First-principles data

Within ωB97M-V//r2SCAN+rVV10, dimethylbis(methylcyclopentadienyl)hafnium adsorbed on a full inhibitor layer of bis(dimethylamino)dimethylsilane (bound by SiMe2(NMe2)2 + H* → SiC4H12N* + C2H7N; 2.1 per nm²) on amorphous SiO2 with 4.1 OH per nm² (1.45 nm² cell) (remark: not checked against measurements; one patch of a glass that a learned potential made; the slab has a lower form) is found to have an E_ads of the molecule (negative = bound) of -1.01 eV.
Tetrakis(dimethylamido)hafnium adsorbed on a full inhibitor layer of HCOOH (bound by HCOOH + NH2* → CHO2* + NH3; 4.3 per nm²) on amorphous Si3N4, surface groups: 4.3 NH2/nm² + 4.3 NH/nm² (1.16 nm² supercell) was studied in ωB97M-V//r2SCAN+rVV10 (remark: not checked against measurements; one patch of a glass that a learned potential made; the slab has a lower form), where its E_ads of the molecule (negative = bound) equals -1.11 eV.
Tetrakis(tert-butoxo)hafnium adsorbed on non-crystalline HfO2 with 6.7 surface OH groups per square nanometer (2.39 nm² supercell) was studied in ωB97M-V//r2SCAN+rVV10 (remark: not checked against measurements; one patch of a glass that a learned potential made), where its E_ads of the molecule (negative = bound) equals -2.71 eV.
HfCl4 adsorbed on a full inhibitor layer of 3-hexyne (bound by hexyne → C6H9* + ½ H2; 2.8 per nm²) on bare TiN(100) (1.78 nm² cell) was studied in rev-vdW-DF2//r2SCAN+rVV10 (remark: not checked against measurements; its electronic state is in doubt), where its E_ads of the molecule (negative = bound) equals -0.35 eV.
Within r2SCAN+rVV10, MoF6 adsorbed on a full inhibitor layer of pyridine (bound by pyridine → C5H4N* + ½ H2; 4.7 per nm²), less one molecule per cell, on clean tungsten (110) surface (1.48 nm² supercell) (remark: not checked against measurements; it binds more strongly between the inhibitors; the adsorbed precursor is ionized, so this holds only at about one per cell) is found to have an E_ads of the molecule (negative = bound) of -2.35 eV.
Within optB88-vdW//r2SCAN+rVV10, CF3C2H4SH adsorbed on clean molybdenum (110) surface (1.12 nm² supercell) (remark: not checked against measurements) is found to have an E_ads of the molecule (negative = bound) of -1.69 eV.
H2 adsorbed on a full inhibitor layer of acetylacetone (enol) (bound by Hacac + OH* → C5H7O2* + H2O; 3.6 per nm²) on non-crystalline Al2O3 with 7.2 surface OH groups per square nanometer (1.11 nm² supercell) was studied in ωB97M-V//r2SCAN+rVV10 (remark: r2SCAN+rVV10 missed its lab check on layers' densities and losses; one patch of a glass that a learned potential made; the slab has a lower form), where its E_ads of the molecule (negative = bound) equals -0.16 eV.
Within rev-vdW-DF2//r2SCAN+rVV10, Hf(NO3)4 adsorbed on a full inhibitor layer of acetic acid (bound by AcOH → C2H3O2* + ½ H2; 7.6 per nm²), less one molecule per cell, on clean ruthenium (0001) surface (1.57 nm² supercell) (remark: not checked against measurements; the adsorbed precursor has a lower state, perhaps behind a barrier; the adsorbed precursor is ionized, so this holds only at about one per cell) is found to have an E_ads of the molecule (negative = bound) of -0.80 eV.